Computed values

## triclinic SrSnNb4O12 [P-1, triclinic]
DFT (r2SCAN) results
density: 5.33 g/cm³
energy above competing phases: 32 meV/atom
cohesive energy: 6.43 eV/atom

## orthorhombic Ca3IrN [Cmcm, orthorhombic]
DFT (r2SCAN) results
density: 5.34 g/cm³
energy above competing phases: 160 meV/atom
cohesive energy: 4.19 eV/atom
states at Fermi level: 0.19 per eV per atom

## Lu5Sc2NbSn16 [P-1]
DFT (r2SCAN) results
density: 8.48 g/cm³
energy above competing phases: 28 meV/atom
cohesive energy: 4.10 eV/atom
states at Fermi level: 0.37 per eV per atom

## tetragonal BeSiP2 [I-42d, tetragonal]
r2SCAN+rVV10 results
density: 2.48 g/cm³
energy above competing phases: -153 meV/atom
cohesive energy: 4.40 eV/atom

## monoclinic CaYFe2O6 [P21/m, monoclinic]
r2SCAN+U results
density: 5.06 g/cm³
energy above competing phases: 6 meV/atom
states at Fermi level: 0.16 per eV per atom

## trigonal CsCu7 [P-3m1, trigonal]
r2SCAN+rVV10 results
density: 5.36 g/cm³
energy above competing phases: 39 meV/atom
cohesive energy: 3.67 eV/atom
states at Fermi level: 0.38 per eV per atom

## Hf4AsN4Te [P-3m1]
DFT (r2SCAN) results
density: 10.25 g/cm³
cohesive energy: 6.57 eV/atom
states at Fermi level: 0.13 per eV per atom

## orthorhombic Ho2ZrRu2Si3 [Cmcm, orthorhombic]
DFT (r2SCAN) results
density: 8.09 g/cm³
energy above competing phases: 38 meV/atom
states at Fermi level: 0.51 per eV per atom

## monoclinic Pb3SiO5 [P21, monoclinic]
DFT (r2SCAN) results
density: 8.19 g/cm³
energy above competing phases: 5 meV/atom
cohesive energy: 4.90 eV/atom

## NaCdAlP2 [P2/m]
DFT (r2SCAN) results
density: 3.50 g/cm³
energy above competing phases: 23 meV/atom
cohesive energy: 3.05 eV/atom

## triclinic BiTeSe [P-1, triclinic]
r2SCAN+rVV10 results
density: 7.09 g/cm³
cohesive energy: 2.86 eV/atom

## NbRh4Zn2Ga [P4/mmm]
DFT (r2SCAN) results
density: 10.49 g/cm³
cohesive energy: 4.90 eV/atom
states at Fermi level: 0.243 per eV per atom

## cubic Y3Sb5O12 [I213, cubic]
DFT (r2SCAN) results
density: 5.68 g/cm³
energy above competing phases: 272 meV/atom
cohesive energy: 5.10 eV/atom

## tetragonal Ta4Co8Ga3Al [I4/mmm, tetragonal]
DFT (r2SCAN) results
density: 11.49 g/cm³
energy above competing phases: -1 meV/atom
cohesive energy: 5.51 eV/atom
states at Fermi level: 0.19 per eV per atom

## trigonal CsLi2Ba4As3 [P-3m1, trigonal]
r2SCAN+rVV10 results
density: 3.73 g/cm³
energy above competing phases: 79 meV/atom
cohesive energy: 3.19 eV/atom
states at Fermi level: 0.18 per eV per atom

## orthorhombic LiSr4SiS4 [Pban, orthorhombic]
DFT (r2SCAN) results
density: 3.22 g/cm³
energy above competing phases: 52 meV/atom
cohesive energy: 4.49 eV/atom

## NaLiMgSiTe4 [I-4]
DFT (r2SCAN) results
density: 3.80 g/cm³
energy above competing phases: 12 meV/atom
cohesive energy: 3.02 eV/atom

## trigonal GaAsSe3 [P3m1, trigonal]
r2SCAN+rVV10 results
density: 5.20 g/cm³
energy above competing phases: 66 meV/atom
cohesive energy: 3.19 eV/atom

## tetragonal CaAg2GeSe4 [I-42m, tetragonal]
DFT (r2SCAN) results
density: 4.87 g/cm³
energy above competing phases: 64 meV/atom
cohesive energy: 3.43 eV/atom

## NdVO3 [Pnma]
DFT (r2SCAN) results
density: 6.85 g/cm³
energy above competing phases: -92 meV/atom
experimental value: density 6.868 g/cm³ (perovskite, from unit-cell volume)

## orthorhombic cadmium pyroantimonate (Cd2Sb2O7) [Imma, orthorhombic]
r2SCAN+rVV10 results
density: 7.11 g/cm³
cohesive energy: 4.16 eV/atom

## triclinic AcNiF6 [P-1, triclinic]
r2SCAN+U results
density: 6.72 g/cm³
energy above competing phases: -7 meV/atom

## hexagonal K2Nd18Te21 [P-62m, hexagonal]
r2SCAN+rVV10 results
density: 6.38 g/cm³
energy above competing phases: 20 meV/atom
states at Fermi level: 0.49 per eV per atom

## Mg3Hf5O13 [P1]
DFT (r2SCAN) results
density: 7.75 g/cm³
energy above competing phases: 77 meV/atom
cohesive energy: 7.01 eV/atom